B1 zinc(II) oxide, -1.5% uniaxial deformation along [111] | DFT-PBEsol | static dielectric constant ε$_{0}$: 24.7 [experimental value: unstrained ZnO (P63mc): static permittivity 9.26]
Cu2MgCl4 [P-42m] | DFT-PBEsol | static dielectric constant ε$_{0}$: 6.0
FrAu3SeS [Cm] | DFT-PBEsol | static dielectric constant ε$_{0}$: 8.9
ZnCd$_{2}$BeS$_{4}$ [R3m, #160] | DFT-PBEsol | static dielectric constant ε$_{0}$: 9.7